Simulation summary

Calculations on SnCd₂Pb₂Se₅ (space group P1̄) (at a pressure of 1 GPa) with HSE06 hybrid DFT yield a calculated smallest direct gap of 1.387 eV.

Calculations on CaSn2S3 (space group I4/mmm) with GLLB-SC yield a hole mass (harmonic mean over directions) of 0.109 m_e.

Calculations on Cu₃SrGe₄O₁₂ (space group Im3̄) ((001) in-plane biaxial strain of +1%) with HSE06 hybrid DFT yield a volume of 9.7 Å³ per atom.

With SevenNet-0 (machine-learned potential), we obtain for Nb2Fe3Mo (space group R-3m) (remark: without LO-TO splitting) a top optical phonon of 298 cm⁻¹.

Calculations on SnSi₂O₆ (space group C222) ((001) in-plane biaxial strain of +1.2%) with mBJ (remark: doubtful) yield a hole mass (harmonic mean over directions) of 2.598 m_e.

Calculations on chrome carbide (space group Cmcm) (under uniaxial strain of -1.2% in the [010] direction) with HSE06 hybrid DFT yield a density of states within about 0.2 eV of the Fermi level of 0.421 states/eV per atom, an energy relative to the unstrained cell of 1.880 meV/atom and a uniaxial stress, positive in tension of -5.659 GPa.

Calculations on ordered LiIn₀.₅Ga₀.₅SeTe (space group P1) with r2SCAN meta-GGA (remark: doubtful) yield a hole mass (harmonic mean over directions) of 0.752 m_e.

With PET-OMAD-S (machine-learned potential), we obtain for Sn₂CdPbSe₄ (space group P2/m) a volume of 25.9 Å³ per atom.

With r2SCAN meta-GGA, we obtain for CdPtSn (space group F-43m) an elastic constant C44 of 27.54 GPa, a Poisson's ratio (Hill average) of 0.386, a longitudinal speed of sound in a polycrystal of 3.606 km/s, a transverse speed of sound in a polycrystal of 1.552 km/s and an elastic Debye temperature of 187.2 K.

With N12, we obtain for Pb₅Ge₄Si₇ (space group Pm) a calculated band gap of 0.00 eV.

Calculations on Sn₂Ag₂Ca₃As₄ (space group P3̄m1) ((0001) in-plane biaxial strain of -0.5%) with HSE06 hybrid DFT yield a calculated band gap of 0.00 eV.

Calculations on CdO (space group Fm-3m) with r2SCAN meta-GGA yield an elastic Debye temperature of 365.3 K. As measured, CdO (Fm-3m) has a Debye temperature of 255 K (NaCl structure, diffraction, neutral-atom scattering factors, X-ray Debye-Waller factors).

Calculations on PdPtGe₂ (space group Pmn2₁) with r2SCAN meta-GGA yield a density of states within about 0.2 eV of the Fermi level of 0.247 states/eV per atom.

Calculations on Ni₃CuS₄ (space group P4̄3m) with HSE06 hybrid DFT yield a calculated band gap of 0.00 eV.

Calculations on Cu₉PtAg₂Ni₃ (space group Cm) with HSE06 hybrid DFT yield a calculated band gap of 0.00 eV.

Calculations on CrB-type niobium monoboride (under uniaxial strain of +2% in the [100] direction) with rSCAN yield a density of states within about 0.2 eV of the Fermi level of 0.230 states/eV per atom and a mean Fermi velocity of 5.988 10⁵ m/s.